First-principles data

compound	symmetry	case	method	remark	result
mohite (dicopper tin trisulfide)	-	(010) face, 5.8 Å film	HSEsol	-	theoretical band gap 0.87 eV
Ti2OS2	P-6m2	-	DFT-PBEsol	-	energy of formation -1.92 eV/atom
CoTa₂	No. 140	-	DFT (LDA)	-	density of states within about 0.2 eV of the Fermi level 0.834 states/eV per atom
Ca3Cu2O4Cl2	I4/mmm	(101) surface, 7.6 Å film	DFT-r2SCAN	-	density of states within about 0.2 eV of the Fermi level 0.376 states/eV per atom
Ga₅InPAs₅	No. 156	Si substitutional on As (site 4 of 5), 1 in 15	PET-OMat-S (machine-learned potential)	-	substitution energy 1.07 eV
PdPtSi₂	No. 31	(100) face, 5.3 Å film	DFT-PBEsol	-	density of states within about 0.4 eV of the Fermi level 0.432 states/eV per atom
AuAg₃S₂	No. 155	(0001) face, 8.2 Å film	DFT (LDA)	-	surface energy 0.91 J/m2
Mg₄PBr₅	No. 189	(101̄0) face, 13.6 Å film	DFT-PBE	-	electron affinity 3.42 eV
Bi₆Te₆Se₂S	-	freestanding sheet	DFT (LDA)	doubtful: it includes the strain energy of another functional's geometry	energy of formation -0.20 eV/atom
GdY5	Pm	-	DFT-PBEsol	-	volume 31.2 Å³/atom
Cu	Fm-3m	(110) surface, 11.3 Å film	DFT (LDA)	-	density of states within about 0.2 eV of the Fermi level 0.285 states/eV per atom
SnGe3Si2N8	Pm	neutral Ge vacancy (site 2 of 3), 28-atom cell, from the pure elements	PBE+D3	doubtful: it includes the strain energy of another functional's geometry	defect formation energy 8.16 eV